pristine bixbyite-type In<sub>2</sub>O<sub>3</sub>(111), C atom (bonded to H and 2 C; one of 3 alike) of intact adsorbed pyridine, at a coverage of 0.56/nm²
functional: r²SCAN ΔSCF on r²SCAN+rVV10 geometries
remark: not checked against measurements
shift in C 1s binding energy relative to C with H and 2 C neighbours in gas-phase pyridine, averaged over 3 such atoms: 0.02 eV
initial-state part of the C 1s shift (relative to C bonded to H and 2 C in gaseous pyridine, a mean over 3 such atoms): 1.33 eV
final-state (screening) part of the C 1s shift (relative to C bonded to H and 2 C in gaseous pyridine, a mean over 3 such atoms): -1.31 eV

wurtzite BeO [P63mc], B on Be's site next to Li on Be's site, in its lowest form at each charge
functional: r²SCAN
remark: not checked against measurements
algebraically smallest eigenvalue of P<sub>ij</sub>, the elastic dipole tensor, in the 0 charge state (positive if the crystal expands): 1.0 eV
second-largest principal component of the elastic dipole tensor for charge state 0 (positive if the defect expands the lattice): 2.0 eV
P<sub>1</sub> in the 0 charge state (elastic dipole principal values ordered P<sub>1</sub> ≥ P<sub>2</sub> ≥ P<sub>3</sub>, positive for dilatation of the crystal): 4.0 eV

dissociation of adsorbed CH<sub>3</sub>CH<sub>2</sub>CH<sub>2</sub>CH<sub>2</sub> into adsorbed CH<sub>3</sub>CH<sub>2</sub>CH<sub>2</sub>CH and H on the Al/Ru-terminated RuAl(110) surface
functional: rev-vdW-DF2
d(C–H) at the transition state for the bond being cleaved: 1.57 Å
ν‡ (magnitude of the imaginary frequency, fixed slab): 787 cm⁻¹
net adsorbate charge at the transition state from Bader analysis: -0.51 e
ZPVE correction to the forward barrier height: -0.12 eV

a single Al adatom at a B step (with a triangular microfacet), with Mn in every second site of its edge, of Al(111)
functional: RPBE
remark: the added element's arrangement is assumed
energy change on moving from the terrace to the foot of the step: -0.737 eV

In-Ga-Zn oxide (amorphous, 2:3:1 metal atomic ratio), Zn atom (bonded to 4 O at 1.88 to 2.03 Å), sample 7, generated by quenching, no defect introduced
functional: LAK on r²SCAN geometries
remark: such values missed their lab check; a learned potential made the glass
QCC C_Q for Zn-67: -21.4 MHz

the gas-phase ligand exchange AlH(CH3)2 + Si(CH3)3(N(CH3)2) → Al(N(CH3)2)(CH3)2 + SiH(CH3)3
functional: transition-state theory with Eckart tunneling on r²SCAN-D4//ωB97X-D3(BJ)
remark: not checked against measurements; overstated, as the saddle lies below the reactants
log10 rate constant (cm3 molecule-1 s-1, 100 °C, high-P limit): -14.8
log10 rate constant (cm3 molecule-1 s-1, 200 °C, high-P limit): -15.2
log10 rate constant (cm3 molecule-1 s-1, 300 °C, high-P limit): -15.4
log10 rate constant (cm3 molecule-1 s-1, 400 °C, high-P limit): -15.5

individual Ga atom on the (100) surface of Cu
functional: transition-state theory on PBEsol with r²SCAN+rVV10's prefactor
remark: the same calculation in r2SCAN+rVV10 missed its lab check on barriers; the prefactor is assumed, and may be tenfold off
surface exchange rate per path for the adatom at 25 °C: 0.13 s⁻¹
surface exchange rate per path for the adatom at 100 °C: 68 s⁻¹
surface exchange rate per path for the adatom at 250 °C: 84000 s⁻¹
surface exchange rate per path for the adatom at 400 °C: 4.4e+06 s⁻¹

ZrSi2 [Cmcm], free-standing 0.73 nm thick (001) film, 4 atomic layers, 300 K, current along [1-10]
functional: PBEsol + non-self-consistent spin-orbit coupling on rescaled r²SCAN geometries
remark: not checked against measurements
conductance per unit width in the ballistic limit: 4.51 G₀/nm
conductance per unit cross-section in the ballistic limit: 0.481 ×10¹⁵ S/m²
per-area ballistic conductance ratio (G/A)/(G/A)_bulk: 1.99
conductivity relative to bulk at the same constant relaxation time: 2.29

aqueous oxidation of the Si-H bond of Si(CH3)3-H (a cluster model of hydrogen-rich SiC or SiCO) by peracetic acid, etchant conc. 1 M, single-step oxidation, 3 added explicit H₂O
functional: ωB97M-V/SMD//B3LYP-D4
remark: this method missed its lab check; probably too high, as this functional overestimates saddles with a long O-O bond
free energy of activation relative to isolated reactants at 25 °C for silicon–oxygen and hydrogen–oxygen bond formation with silicon–hydrogen and oxygen–oxygen bond cleavage and transfer of 2 H: 128.0 kJ mol⁻¹

RuSi [#221], vacancy-assisted Zn migration, substitutional on the Ru site, paired with V_Ru
functional: r²SCAN
remark: not checked against measurements
solute–vacancy binding energy (positive = attractive): 0.21 eV

dissociation of adsorbed Ru(CH<sub>2</sub>CHCHCH<sub>2</sub>)(CO)<sub>3</sub> to adsorbed Ru(CH<sub>2</sub>CHCHCH<sub>2</sub>)(CO)<sub>2</sub> and CO on the Ru(0001) surface with NH preadsorbed at a coverage of 7.5 nm⁻², in-plane cell area 1.59 nm²
functional: optB88-vdW//rev-vdW-DF2
remark: the same calculation in rev-vdW-DF2 missed its lab check on clean surfaces' barriers; the layer has a lower arrangement that the search missed
E<sub>TS</sub> relative to the gas-phase reactant: -2.56 eV

(2×2)-O_fcc/Ir(111) at θ_O = 0.25, N atom (in C3H9AlN; bonded to 3 C and Al) of reacted AlH3(NMe3) (split into C3H11AlN (on Ir and O) and H (on Ir)), at a coverage of 0.98/nm²
functional: r²SCAN ΔSCF on r²SCAN+rVV10 geometries
remark: not checked against measurements; other products may be lower
initial-state part of the N 1s shift (relative to N bonded to 3 C and Al in gaseous AlH3(NMe3), after adding the adsorbate-free surface's work function): 2.34 eV

reaction of Ir(OH)<sub>2</sub>F<sub>4</sub> with H<sub>2</sub>O to form Ir(OH)<sub>3</sub>F<sub>3</sub> and HF in the gas phase
functional: transition-state theory with Eckart tunneling on PW6B95-D3(BJ)//ωB97X-D3(BJ)
remark: the same calculation in ωB97M-V missed its lab check on rates; strong spin-orbit coupling is left out
log10 rate constant (cm3 molecule-1 s-1, 100 °C, high-P limit): -33.4
log10 rate constant (cm3 molecule-1 s-1, 200 °C, high-P limit): -29.0
log10 rate constant (cm3 molecule-1 s-1, 300 °C, high-P limit): -26.1
log10 rate constant (cm3 molecule-1 s-1, 400 °C, high-P limit): -24.0

alpha-Al2O3 [R-3c], Be on Al's site, charge 0, spin 1/2, about C1 symmetry, nucleus: O with 3 Al at 1.79 to 1.86 Å, 2.7 Å from the atom with the most spin
functional: DD-PBE0 on HSE06 geometries
¹⁷O hyperfine coupling (A<sub>xx</sub> + A<sub>yy</sub> + A<sub>zz</sub>)/3: -4.17 MHz
anisotropic part b of the ¹⁷O hyperfine interaction (A∥ = a<sub>iso</sub> + 2b): -4.03 MHz
¹⁷O C<sub>Q</sub>: 3.55 MHz
Voronoi spin population of the atom: 0.020 electrons

gaseous GaHFCl, name: chlorofluorohydridogallium
functional: binary-encounter-Bethe (BEB) theory on G0W0 levels//ωB97X-D3(BJ)
remark: not checked against measurements
electron-impact total ionization cross section (TICS) at 15 eV: 0.624 Å²
electron-impact total ionization cross section (TICS) at 20 eV: 2.25 Å²
electron-impact total ionization cross section (TICS) at 30 eV: 4.54 Å²
electron-impact total ionization cross section (TICS) at 50 eV: 6.66 Å²
electron-impact total ionization cross section (TICS) at 70 eV: 7.30 Å²
electron-impact total ionization cross section (TICS) at 100 eV: 7.38 Å²

perovskite BaTiO<sub>3</sub> with 1 Ti replaced by Sc and 1 O by F in a supercell of 8 formula units, minimum-energy configuration among those sampled, fully optimized, Cm symmetry, a ≤ b ≤ c in pseudocubic notation
functional: r²SCAN+rVV10
remark: this method missed its lab check; the cell is polar, so this may be a frozen ferroelectric's response
frequency of the soft mode polarized along a: 211 cm⁻¹
frequency of the soft mode polarized along b: 211 cm⁻¹
c-axis soft-mode frequency: 163 cm⁻¹
Δε<sub>soft</sub>/ε<sub>ion</sub> along a: 0.31
proportion of the ionic dielectric response along b arising from the soft phonon: 0.31
soft-mode dielectric strength normalised to the sum over all polar phonons (E ∥ c): 0.34